crystal; symmetry; case; experiment; functional; calculated bandgap [eV]
α-GeTe; R3m; -; optical gap = 0.5 eV; HSEsol; 0.6
TaNb3VN5; Cm; -; -; r²SCAN; 0.0
CSi2O6; C2; -; -; GW (G₀W₀@PBE); 9.3
ordered Mg0.25Cd0.75Se; Amm2; -; -; r²SCAN; 1.4
CaBe2As2; P-3m1; uniaxial [0001] strain of +2%, laterally clamped; -; HSE06@PBE; 1.4
In2GeSiO7; Cm; [100]–[010] shear strain: +1.5%; -; LDA; 2.3
Li2FeO3; Cmc21; -; -; LDA+U; 0.7
In5BP2As4; P1; -; -; PBE; 0.0
Li2NbSbO6; R3; same cell size and shape as Li2NbBiO6; -; PBE; 2.7
MgCd2Te3; P63mc; -; -; r²SCAN; 1.6
Pb2SnS2Se; Imm2; under uniaxial strain of +2% in the [100] direction; -; rSCAN; 0.0
PbAl2ZrO6; R32; -; -; HSE06@PBE; 3.7